Computed values

According to r2SCAN, NaBi3O2(PO4)2 (P1) has an effective mass of electrons of 1.20 mₑ.
According to r2SCAN, Tl2Cd2TeO6 (C2/m) has an effective mass of electrons of 0.27 mₑ.
According to r2SCAN+rVV10, CsVS2 (C2/c) has an effective mass of electrons of 1.70 mₑ.
At the r2SCAN level, Fr3NdSb2O6 (P-3m1) shows an effective mass of electrons of 1.70 mₑ.
At the r2SCAN level, Ca4SiN4 (P-1) shows an effective mass of electrons of 0.50 mₑ.
According to r2SCAN+rVV10, AcSiS3 (P21/c) has an effective mass of electrons of 2.00 mₑ.
At the r2SCAN level, Li3Rh3GeO8 (R-3m) shows an effective mass of electrons of 1.10 mₑ.
According to r2SCAN, K2PbSnO4 (Pmn21) has an effective mass of electrons of 0.72 mₑ.
At the r2SCAN+rVV10 level, Na2CaPbBr6 (R3) shows an effective mass of electrons of 1.40 mₑ.
According to r2SCAN+rVV10, C3H6MnN4O4 (Pca21) has an effective mass of electrons of 5.70 mₑ.
According to r2SCAN+rVV10, Ba3O2Cl2 (C2/m) has an effective mass of electrons of 0.49 mₑ.
According to r2SCAN, NaLa4AuO8 (Cmmm) has an effective mass of electrons of 0.84 mₑ.
According to r2SCAN, Pb2(C2O4)Cl2 (C2/m) has an effective mass of electrons of 3.50 mₑ.
At the r2SCAN+rVV10 level, AuSBr (P21/c) shows an effective mass of electrons of 1.40 mₑ.
At the r2SCAN level, AlSiO3(OH) phase Egg shows an effective mass of electrons of 0.43 mₑ.
At the r2SCAN level, Ta3O6N (Cm) shows an effective mass of electrons of 0.90 mₑ.
At the r2SCAN level, Cu3O2(AsO4) (Cmc21) shows an effective mass of electrons of 2.90 mₑ.
At the r2SCAN+U+rVV10 level, NaMn5Br12 (C2/m) shows an effective mass of electrons of 33.00 mₑ.
According to r2SCAN+rVV10, potassium tetrachlorogallate (KGaCl4) (Pnma) has an effective mass of electrons of 0.59 mₑ.
At the r2SCAN+rVV10 level, europous bromide (EuBr2) (P-3m1) shows an effective mass of electrons of 0.69 mₑ.
According to r2SCAN+U, VAs3O9 (Cc) has an effective mass of electrons of 45.00 mₑ.
At the r2SCAN+U level, MnFeF5 (C2/c) shows an effective mass of electrons of 16.00 mₑ.
At the r2SCAN level, KRaGdWO6 (F-43m) shows an effective mass of electrons of 0.61 mₑ.
At the r2SCAN level, CsUNpO6 (Imma) shows an effective mass of electrons of 26.00 mₑ.
At the r2SCAN level, YSc2PuO8 (Cmmm) shows an effective mass of electrons of 15.00 mₑ.
At the r2SCAN level, BaGdAuS3 (Cmcm) shows an effective mass of electrons of 1.20 mₑ.
According to r2SCAN, LaRhH4 (Immm) has an effective mass of electrons of 0.21 mₑ.
At the r2SCAN level, BaAg2GeF8 (P2/m) shows an effective mass of electrons of 0.55 mₑ.
At the r2SCAN+rVV10 level, Ga2S3 (I41md) shows an effective mass of electrons of 0.51 mₑ.
According to r2SCAN+U+rVV10, TiH2Cl3 (P63/mmc) has an effective mass of electrons of 12.00 mₑ.
According to r2SCAN, SrIn2Si2O8 (P21/c) has an effective mass of electrons of 0.48 mₑ.
According to r2SCAN+rVV10, K3Cu3Ta2Se8 (C2/c) has an effective mass of electrons of 3.60 mₑ.